[PBEsol+U+D3] AgCu3O2 (Cmce, #64), (110) surface, 8.8 Å slab (remark: doubtful: the cells may differ in a second way, such as a distortion that only some of them made, so their differences needn't come from the stated change): ionization potential = 5.43 eV
[PBEsol] ordered In0.5Ga0.5N (P3m1, #156), (11-20) surface, 8.4 Å slab: ionization potential = 5.44 eV